Computed values

When PNCl2 (Pnma) is measured, the density is 1.98 g/cm³ (cyclic trimer). Calculations on PNCl₂ (dichlorophosphazene) (Ibca, no. 73) with r2SCAN+D4 yield a density of 2.12 g/cc.